Computed values

With r²SCAN, we obtain for Al substituting for Si at the (113) twin boundary in C54 TiSi2 (substituting for Si 3.5 Å from the boundary plane, one solute atom per 0.72 nm², with a the shortest axis and c the longest) (remark: not checked against measurements) a segregation energy from a substitutional site in bulk TiSi2 (negative if bound) of -0.23 eV.